Calculated properties

Sn2S3Se (P3m1), +1% biaxial strain in the (0001) plane; PBE+D3(BJ); mean electron effective mass 0.35 electron masses
Rb3NiF5 (P4/mbm); PBE+U; net magnetic moment 0.22 μB per atom
GeS, sheet, -2.4% biaxial strain in its plane; LDA; electron affinity 3.98 eV
rhombohedral CoRh (R-3m); PBEsol; volume 12.3 Å³ per atom
CuPt-ordered Ga2AsSb (R3m), [0001] axis strained uniaxially by +3%; PBEsol; energy relative to the unstrained cell 7.480 meV/atom; uniaxial stress, positive in tension 3.142 GPa
rhombohedral Ge7Si3 (R3m), (0001) in-plane biaxial strain of +1.5%; GFN1-xTB (tight binding); volume 24.1 Å³ per atom
tetragonal IrO2 (P42/mnm); PBE (remark: doubtful: it includes the strain energy of another functional's geometry); formation energy -0.79 eV per atom [experimental value: formation enthalpy -0.8343 eV/atom (298 K)]
AlNbO4 (P-4m2); PBE; volume 10.1 Å³ per atom
TiVO4 (Cmmm), -0.5% uniaxial strain along [001]; PBEsol; density of states within about 0.2 eV of the Fermi level 0.449 states/eV per atom; spin polarisation near the Fermi level 96.40 %; largest spin moment on one atom 0.732 μB; energy relative to the unstrained cell 0.306 meV/atom; uniaxial stress, positive in tension -1.979 GPa
orthorhombic GaInNSb (Pmm2); PBEsol; calculated band gap 0.00 eV
hexagonal MnNiY2O6 (P-6m2); r2SCAN (remark: doubtful); density of states within about 0.2 eV of the Fermi level 0.196 states/eV per atom; spin polarisation near the Fermi level -17.59 %
hexagonal ReW3Se8 (P-6m2), [11-20] axis strained uniaxially by +1.6%; HSE06; net magnetic moment 0.07 μB per atom